DFT results

- Al on the Si site at the coincidence interface between the (110) face of tetragonal MoSi2 and two graphene layers, solute coverage of one atom per 0.71 nm², surface unit cells matched 4:13, relative rotation 13.9°, 2.1% and 1.8% strain on graphene: RPBE+D4 (remark: not checked against measurements; an idealized interface, with no sites tried inside the graphene) E_seg at the most stable segregation site, relative to a substitutional site in bulk MoSi2 (negative if bound) -0.41 eV
- As substituting for Si at the (103)[010] symmetric tilt grain boundary in C11b MoSi2, one solute atom per 0.99 nm²: DFT-r2SCAN (remark: not checked against measurements) E_seg at the most stable segregation site, relative to a substitutional site in bulk MoSi2 (negative if bound) -0.06 eV
- Si-site P at the commensurate MoSi2(110)/TaN(0001) heterointerface, with tetragonal MoSi2 and Ta-terminated TaN of WC type, Γ = 1/0.71 atoms/nm², 4:9 interface supercell, twisted by 0.1°, TaN lattice strained 2.8% and 2.5%: RPBE (remark: not checked against measurements; an idealized interface, with no sites tried inside the TaN) E_seg at the most stable segregation site, relative to a substitutional site in bulk MoSi2 (negative if bound) -0.41 eV
- Si_Mo at the coincidence interface of tetragonal MoSi2(110) with wurtzite AlN(000-1) terminated by N, antisite substitution at the most open Mo site, coverage one antisite per 0.71 nm², 4:9 surface-cell coincidence, twist 0.1°, AlN strained -2.8%/-3.1%: DFT-r2SCAN (remark: not checked against measurements; an idealized interface, with no sites tried inside the AlN) energy change on moving the solute from a substitutional site in bulk MoSi2 to the segregation site -2.82 eV
- Ru substituting for Si at the coincidence interface of tetragonal MoSi2(110) with Ti-terminated TiN(111), substituting on the most compressed Si site, one solute atom per 0.71 nm², matched at 4:9 surface cells, rotated by 0.1°, TiN strained by 0.9% and 0.6%: DFT-r2SCAN (remark: not checked against measurements; an idealized interface, with no sites tried inside the TiN; may not be fully relaxed) energy change on moving the solute from a substitutional site in bulk MoSi2 to the segregation site -1.54 eV
- substitutional Cu on an Si site at the coincidence interface between tetragonal MoSi2(110) and Ti(0001), area per solute 0.71 nm², surface cell ratio 4:9, relative rotation 0.1°, residual Ti strain 2.8% / 2.5%: DFT-r2SCAN (remark: not checked against measurements; an idealized interface, with no sites tried inside the Ti; a lower structure may exist; a lower, rearranged form isn't counted) E_seg at the most stable segregation site, relative to a substitutional site in bulk MoSi2 (negative if bound) 0.09 eV
- substitutional C on an Si site at the coincidence interface between tetragonal MoSi2(110) and Ru(0001), Si site, d = 1.3 Å from interface, 1.24 nm²/solute atom, surface cells 7:19, twist θ = 4.2°, ε(Ru) = 1.6% and 1.3%: DFT-r2SCAN (remark: not checked against measurements; an idealized interface, with no sites tried inside the Ru) energy change on moving the solute from a substitutional site in bulk MoSi2 to the segregation site -1.16 eV
- S substituting for Si at the coincidence interface of tetragonal MoSi2(110) with β-Si3N4(0001), Γ = 1/0.53 atoms/nm², 3:1 interface supercell, twisted by 29.9°, Si3N4 lattice strained 3.1% and 2.8%: RPBE (remark: not checked against measurements; an idealized interface, with no sites tried inside the Si3N4) E_seg at the most stable segregation site, relative to a substitutional site in bulk MoSi2 (negative if bound) -1.90 eV